First-principles data

| formula | symmetry | case | theory | result | observed |
|---|---|---|---|---|---|
| chalcopyrite AgAlSe2 | - | - | DFT (r2SCAN) | volumetric mass density 4.94 g/cc; decomposition energy ΔEd (compound minus competing phases) -49 meV/atom; cohesive energy per atom 3.62 eV per atom | density 5.07 g/cm³ (chalcopyrite, X-ray) |
| La3Bi5O8I4Cl4 | Pmm2 | - | hybrid DFT (HSE06) | calculated smallest direct gap 3.07 eV | - |
| Pd2Cu3Hg2 | I4mm | (001) surface | DFT (r2SCAN) | surface energy γ 0.98 J m⁻² | - |
| Ni2FeTl | No. 129 | - | DFT (r2SCAN) | average volume per atom 15.7 Å³ per atom | - |